Computed values

Compound  Symmetry  Case  Theory  Remark  ΔE<sub>f</sub> [eV]
Ga<sub>5</sub>N<sub>2</sub>As<sub>3</sub>  Cm, No. 8  neutral As monovacancy (site 1 of 2), 30-atom cell, from the pure elements  r2SCAN meta-GGA  -  2.2
ordered Zr<sub>0.2</sub>Ti<sub>0.8</sub>N  I4/m, No. 87  neutral Ti monovacancy, 30-atom cell, from the pure elements  DFT (PBEsol)  -  3.3
Cu<sub>2</sub>CaO<sub>3</sub>  Pmmn, No. 59  neutral Cu monovacancy, 24-atom cell, from the pure elements  SevenNet-l3i5 (machine-learned potential)  -  1.1
ordered CdS<sub>0.5</sub>Se<sub>0.5</sub>  P3m1, No. 156  neutral S monovacancy, 36-atom cell, from the pure elements  PET-OMat-S (machine-learned potential)  -  2.7
In<sub>3</sub>AlSbAs<sub>3</sub>  R3m, No. 160  neutral Al-on-In antisite, 32-atom cell, from the pure elements  DFT (PBE)  doubtful: it includes the strain energy of another functional's geometry  -0.6
PbGe<sub>7</sub>  Pmm2, No. 25  neutral Pb-on-Ge antisite (site 4 of 5), 32-atom cell, Pb-rich  r2SCAN meta-GGA  -  0.8
Ba2TiPbO6  P4mm  neutral Ti interstitial, 30-atom cell, from the pure elements  DFT (PBE)  -  -2.6
Bi<sub>3</sub>GaSc<sub>2</sub>  P-6m2, No. 187  neutral Bi monovacancy (7-fold site), 24-atom cell, from the pure elements  PET-MAD-S 1.6 (machine-learned potential)  -  1.0
Al<sub>2</sub>GaInN<sub>4</sub>  P-42m, No. 111  neutral interstitial F, 32-atom cell, from the pure elements  DFT (PBEsol)  doubtful: it includes the strain energy of another functional's geometry  0.2
NiCoSi<sub>4</sub>  P-1, No. 2  neutral native Si interstitial, 36-atom cell, from the pure elements  SevenNet-l3i5 (machine-learned potential)  -  3.0
Hg3Zn2SeTe4  Cm  neutral Zn vacancy (next to 4 Te), 30-atom cell, from the pure elements  PBE+D3(BJ)  doubtful: it includes the strain energy of another functional's geometry  1.6
Sr<sub>2</sub>NaO<sub>6</sub>Cl  Fm-3m, No. 225  neutral Na monovacancy, 40-atom cell, from the pure elements  PBE+D3  doubtful: it includes the strain energy of another functional's geometry  3.0
Zr<sub>2</sub>HfCN<sub>2</sub>  P3m1, No. 156  neutral N monovacancy (next to 3 Hf and 3 Zr), 24-atom cell, from the pure elements  vdW-DF-C09  doubtful: it includes the strain energy of another functional's geometry  4.2
MoWSe<sub>2</sub>Te<sub>2</sub>  P3m1, No. 156  neutral Te-on-Se antisite (next to 3 W), 24-atom cell, from the pure elements  LAK  doubtful: it includes the strain energy of another functional's geometry  1.0
beta-AlGaO<sub>3</sub>  -  neutral Al-on-Ga antisite, 30-atom cell, from the pure elements  DFT (PBE)  -  -3.0
Ga<sub>3</sub>SbAs<sub>2</sub>  P3m1, No. 156  neutral native Ga interstitial, 24-atom cell, from the pure elements  DFT-LDA  doubtful: it includes the strain energy of another functional's geometry  1.4
tetragonal zirconium oxysulfide  -  neutral Zr monovacancy, 48-atom cell, from the pure elements  MACE-MPA-0+D3(BJ) (machine-learned potential)  -  6.2
BiLa<sub>4</sub>Sb<sub>3</sub>  Pm-3m, No. 221  neutral La monovacancy (next to 2 Bi and 4 Sb), 32-atom cell, from the pure elements  r2SCAN meta-GGA  -  5.9
hexagonal germania  -  neutral O monovacancy, 27-atom cell, Ge-rich  SevenNet-l3i5+D3(BJ) (machine-learned potential)  -  0.9
Mg4Zn3O7  C2/m  neutral Zn vacancy (site 2 of 2), 56-atom cell, from the pure elements  r2SCAN meta-GGA  -  4.7
AgCsO  I4/mmm, No. 139  neutral Cs-on-Ag antisite, 36-atom cell, from the pure elements  DFT (PBE)  -  -0.2
rocksalt magnesium sulfide  -  neutral native S interstitial, 32-atom cell, Mg-rich  MACE-MPA-0 (machine-learned potential)  -  5.4
bixbyite indium(III) oxide  Ia-3, No. 206  neutral In monovacancy (site 1 of 2), 40-atom cell, In-rich  MACE-MPA-0 (machine-learned potential)  -  7.6
CdHgPI  Pmm2  neutral Hg vacancy, 32-atom cell, from the pure elements  DFT-LDA  doubtful: it includes the strain energy of another functional's geometry  2.4